According to PBEsol, Ge incorporated on the Bi sublattice (14-fold site) in Sr8Bi4OF2 (I4/mmm) (substituted fraction x = 1/8) has an energy of substitution of 1.74 eV.

According to MACE-MPA-0 (machine-learned potential), Cl substituting for C (site 4 of 4) in Ta7NbC4 (P3m1) (1 in 16) has an energy of substitution of 3.72 eV.

According to PBEsol, Li incorporated on the Cd sublattice (site 5 of 5) in Cd5Zn2Se3Te4 (P1) (substituted fraction x = 1/10) has an energy of substitution of -0.23 eV.

According to PET-OMat-S (machine-learned potential), La incorporated on the Sr sublattice in Sr2Ag4ZnSn3 (C222) (substituted fraction x = 1/6) has an energy of substitution of -0.45 eV.

According to HSE06, Ga incorporated on the Pt sublattice (site 1 of 2) in Ni3Ti-type TiPt3 (substituted fraction x = 1/24) has an energy of substitution of 0.67 eV.

At the LDA level, In substituting for Ga (site 1 of 2) in Ga3AlP4 (C2221) (1 in 12) (remark: doubtful: it includes the strain energy of another functional's geometry) shows an energy of substitution of 0.42 eV.

At the PBEsol level, Be incorporated on the Sn sublattice in Cr3Si-type Mo3Sn (substituted fraction x = 1/8) shows an energy of substitution of -0.21 eV.

At the HSE06 level, Sn incorporated on the Ga sublattice in LaRh2GaGe (I4mm) (substituted fraction x = 1/5) shows an energy of substitution of 0.41 eV.

According to MACE-MPA-0 (machine-learned potential), Cd substituting for Al (4-fold site) in CaAl2SiO6 (Cc) (1 in 8) has an energy of substitution of 7.22 eV.

According to r2SCAN+SOC, Ta incorporated on the vanadium sublattice in Hf2VN3 (P-3m1) (substituted fraction x = 1/4) (remark: doubtful: it includes the strain energy of another functional's geometry) has an energy of substitution of 0.08 eV.

At the MACE-MPA-0 (machine-learned potential) level, Bi incorporated on the Ti sublattice (site 1 of 2) in ZrTi3N4 (Pmmm) (substituted fraction x = 1/12) shows an energy of substitution of 7.84 eV.

At the r2SCAN+rVV10 level, P incorporated on the C sublattice in MgLa2CoC (P4/mmm) (substituted fraction x = 1/6) shows an energy of substitution of -1.62 eV.

At the PBEsol level, Ga incorporated on the Sn sublattice in Ag6InSn (P-6m2) (substituted fraction x = 1/6) shows an energy of substitution of 0.06 eV.

At the SevenNet-0 (machine-learned potential) level, Se incorporated on the F sublattice (next to 1 Hf and 1 Li) in Li2CaHfF8 (I-4) (substituted fraction x = 1/32) shows an energy of substitution of 6.15 eV.

According to r2SCAN-L, Al incorporated on the Sn sublattice in L12 Pt3Sn (Pm-3m) (substituted fraction x = 1/8) (remark: doubtful: it includes the strain energy of another functional's geometry) has an energy of substitution of -1.15 eV.

According to HSE06, Cu substituting for Au (11-fold site) in Au2Zn3Sn2 (P63/mmc) (1 in 12) has an energy of substitution of 0.46 eV.

According to HSE06, Sn incorporated on the Zr sublattice in zirconium monosulfide (I4_1md) (substituted fraction x = 1/18) (remark: doubtful: it includes the strain energy of another functional's geometry) has an energy of substitution of 4.41 eV.

At the SevenNet-0 (machine-learned potential) level, Si substituting for Ga in YPt4GaAl2 (R-3m) (1 in 4) shows an energy of substitution of -0.17 eV.

At the PBEsol level, Ga incorporated on the Al sublattice in CaCuAl (P31m) (substituted fraction x = 1/9) shows an energy of substitution of -0.21 eV.

According to PBEsol, Nb incorporated on the vanadium sublattice (site 1 of 2) in CaV3Sb4 (Fmmm) (substituted fraction x = 1/12) has an energy of substitution of -0.03 eV.

According to MS-B86bl, La incorporated on the Mg sublattice (site 2 of 2) in Mg3Zn4O7 (Imm2) (substituted fraction x = 1/6) (remark: doubtful: it includes the strain energy of another functional's geometry) has an energy of substitution of -0.06 eV.

According to HSE06+D3(BJ), P incorporated on the Te sublattice in Hf3S3Se2Te (P3m1) (substituted fraction x = 1/4) has an energy of substitution of 1.17 eV.

At the PET-OMAD-S (machine-learned potential) level, Li incorporated on the Mg sublattice (site 1 of 2) in Ba5SrMg4 (P4/mmm) (substituted fraction x = 1/16) shows an energy of substitution of 0.12 eV.

According to SevenNet-0 (machine-learned potential), Si incorporated on the Ga sublattice (site 3 of 4) in Ga4Al3P2As5 (R3m) (substituted fraction x = 1/12) has an energy of substitution of 0.62 eV.